Formula	Symmetry	Case	Functional	Remark	Result
elemental ruthenium (Ru)	P6₃/mmc	cobalt impurity atom on the (0001) facet, unreconstructed, with the A step (close-packed, with a square microfacet), on the vicinal (01-19) surface with terraces 10.5 Å wide on average, between A and B steps in turn, one Co per 8.1 Å of step, with Co in place of a top-layer Ru atom in the terrace's middle	LDA on rescaled PBEsol geometries	-	μ(Co) 0.6 Bohr magnetons
the gas-phase dissociative electron attachment e⁻ + Mg(NH2)(NHtBu) → Mg(NHtBu)⁻ + NH2	-	-	CCSD(T)//ωB97X-D3(BJ)	not checked against measurements	0 K thermochemical threshold energy 2.49 eV